Simulation summary

[DFT-r2SCAN] CuAlS₂ (copper aluminum sulfide) (P4̄m2): largest longitudinal e = 0.11 C/m², largest longitudinal d = 1.1 pC/N, largest shear d = 2.2 pC/N, size of hydrostatic d = 0.0 pC/N, largest longitudinal g = 14.9 mV m/N, largest thickness coupling k2 = 0.1 %
[r2SCAN+rVV10 and r2SCAN] Al₄InAgSe₈ (C2): largest longitudinal e = 0.22 C/m², largest longitudinal d = 4.0 pC/N, largest shear d = 7.8 pC/N, size of hydrostatic d = 0.5 pC/N, largest longitudinal g = 50.0 mV m/N, largest thickness coupling k2 = 0.7 %
[r2SCAN+rVV10 and r2SCAN] ZnInAlSe4 (I-4): largest longitudinal e = 0.20 C/m², largest longitudinal d = 3.0 pC/N, largest shear d = 5.2 pC/N, size of hydrostatic d = 0.0 pC/N, largest longitudinal g = 35.7 mV m/N, largest thickness coupling k2 = 0.5 %
[PBEsol+U] SnV3O8 (P1): largest longitudinal e = 1.79 C/m², largest longitudinal d = 6.2 pC/N, largest shear d = 11.7 pC/N, size of hydrostatic d = 6.2 pC/N, largest longitudinal g = 22.4 mV m/N, largest thickness coupling k2 = 3.4 %
[DFT-r2SCAN] GaMg₂BiO₆ (R3): largest longitudinal e = 0.36 C/m², largest longitudinal d = 2.7 pC/N, largest shear d = 5.7 pC/N, size of hydrostatic d = 0.7 pC/N, largest longitudinal g = 23.9 mV m/N, largest thickness coupling k2 = 0.4 %
[r2SCAN+rVV10 and r2SCAN] Ag₂BaGeSe₂S₂ (C2): largest longitudinal e = 0.28 C/m², largest longitudinal d = 7.7 pC/N, largest shear d = 16.3 pC/N, size of hydrostatic d = 4.1 pC/N, largest longitudinal g = 67.7 mV m/N, largest thickness coupling k2 = 1.3 %
[r2SCAN+U and HSE06] Ba3FeSbO7 (I4mm): largest longitudinal e = 1.07 C/m², largest longitudinal d = 11.0 pC/N, largest shear d = 9.1 pC/N, size of hydrostatic d = 7.5 pC/N, largest longitudinal g = 84.9 mV m/N, largest thickness coupling k2 = 7.6 %
[DFT-r2SCAN] AlPt₂Ti₂Sb (I4̄2d): largest longitudinal e = 0.27 C/m², largest longitudinal d = 1.7 pC/N, largest shear d = 3.5 pC/N, size of hydrostatic d = 0.0 pC/N, largest longitudinal g = 8.3 mV m/N, largest thickness coupling k2 = 0.1 %
[r2SCAN and PBEsol+U] Ba3V2O3S4 (P63): largest longitudinal e = 0.37 C/m², largest longitudinal d = 6.7 pC/N, largest shear d = 9.4 pC/N, size of hydrostatic d = 0.8 pC/N, largest longitudinal g = 40.9 mV m/N, largest thickness coupling k2 = 0.9 %
[r2SCAN+rVV10 and r2SCAN] MgGaAlTeSe3 (P1): largest longitudinal e = 0.21 C/m², largest longitudinal d = 4.0 pC/N, largest shear d = 7.7 pC/N, size of hydrostatic d = 0.6 pC/N, largest longitudinal g = 51.1 mV m/N, largest thickness coupling k2 = 0.7 %
[r2SCAN+rVV10 and r2SCAN] MgSrBaAsP (Cmc2₁): largest longitudinal e = 0.69 C/m², largest longitudinal d = 20.9 pC/N, largest shear d = 28.8 pC/N, size of hydrostatic d = 6.6 pC/N, largest longitudinal g = 138 mV m/N, largest thickness coupling k2 = 6.4 %
[DFT-r2SCAN] Au₃SbS₃ (R3c): largest longitudinal e = 0.79 C/m², largest longitudinal d = 12.7 pC/N, largest shear d = 16.1 pC/N, size of hydrostatic d = 17.6 pC/N, largest longitudinal g = 110 mV m/N, largest thickness coupling k2 = 10.5 %
[DFT-r2SCAN] LaInAs₂O₈ (I4̄): largest longitudinal e = 1.28 C/m², largest longitudinal d = 22.2 pC/N, largest shear d = 44.3 pC/N, size of hydrostatic d = 0.0 pC/N, largest longitudinal g = 113 mV m/N, largest thickness coupling k2 = 5.3 %
[DFT-r2SCAN] Au₃AsS₃ (R3c): largest longitudinal e = 0.39 C/m², largest longitudinal d = 12.8 pC/N, largest shear d = 12.5 pC/N, size of hydrostatic d = 6.9 pC/N, largest longitudinal g = 158 mV m/N, largest thickness coupling k2 = 4.3 %
[r2SCAN+rVV10 and r2SCAN] HgAg₂SI₂ (Cmc2₁): largest longitudinal e = 0.30 C/m², size of hydrostatic d = 2.4 pC/N, largest thickness coupling k2 = 2.0 %, largest clamped film e31f = 0.24 C/m², largest harvesting figure = 0.75 GPa
[r2SCAN+U and HSE06] V₂Gd₅O₁₂ (C2): largest longitudinal e = 1.11 C/m², largest longitudinal d = 4.9 pC/N, largest shear d = 5.1 pC/N, size of hydrostatic d = 4.2 pC/N, largest longitudinal g = 28.9 mV m/N, largest thickness coupling k2 = 3.0 %